Calculated properties

formula & symmetry & system & functional & result \\
\hline
GaAl2 & - & (001) surface slab, ~9 Å slab cut parallel to the {111} planes of the cubic parent structure & DFT (LDA) & DOS within ~0.2 eV of EF 0.431 states/eV per atom \\
trigonal ordered WS1.5Te0.5 & P3m1 & neutral W(i), 24 atoms per supercell & r2SCAN+rVV10 & theoretical HOMO-LUMO gap 0.000 eV \\
monoclinic Hf2ZrS4Se2 & C2/m & - & r2SCAN+D3(BJ) & arithmetic mean of the Voigt and Reuss shear moduli 24.97 GPa; VRH Young's modulus 60.76 GPa; VRH Poisson's ratio 0.216 \\
ScIn2AlN4 & - & (010) film, about 8 Å thick (on the ordered crystal's own axes) & HSEsol & theoretical minimum direct band gap 2.220 eV \\